At the ωB97X-D3(BJ) level, gaseous S(NEt2)2⁺ (doublet, cation of: bis(diethylamido)sulfur) shows a zero-point energy of 7.698 eV.

According to DD-RSH-CAM, Rh at the Ge position in quartz-type GeO2 has a zero phonon line (hole capture at charge -1) of 4.88 eV, a relaxation energy (hole capture at charge -1) of 1.42 eV, a mean phonon energy (hole capture at charge -1) of 73 meV, a classical barrier to nonradiative capture (hole capture at charge -1) of 2.12 eV, an emission peak if radiative (hole capture at charge -1) of 3.47 eV and an emission width at 300 K (hole capture at charge -1) of 0.80 eV.